DFT results

* CF₃* on Mo(110): optB88-vdW//rev-vdW-DF2 (remark: the same calculation in rev-vdW-DF2 missed its lab check) formation energy (gas-phase references: HF, CH₄, H₂) 1.71 eV
* Ru(cyclo[CH2CHCHCHCHCH])(PhEt) adsorbed on Ru(10-15), PhEt: ethylbenzene: rev-vdW-DF2 (remark: this method missed its lab check; some starts fell apart, so it may be short-lived) formation energy relative to Ru(s), CH₄(g) and H₂(g) 9.51 eV
* N_O in a-InGaZnO₄, on O site, pre-defect bond distances 2.02 Å to Ga and 2.11/2.16/2.29 Å to In, E_C − E_F = 0, w.r.t. ½N₂ and ½O₂: HSE06 (remark: a learned potential made the glass; not checked against measurements, and a related check on crystals missed; one site in one model; includes a lasting rearrangement of the glass) charged-state formation energy (q = +1) 5.86 eV
* NH2 adsorbed on Ir(111) precovered with 1.9 acac per nm², 1.61 nm² cell, acac: acetylacetonate: r2SCAN+rVV10//rev-vdW-DF2 (remark: the same calculation in rev-vdW-DF2 missed its lab check on clean surfaces) E_f (vs. NH₃(g), H₂(g)) -0.41 eV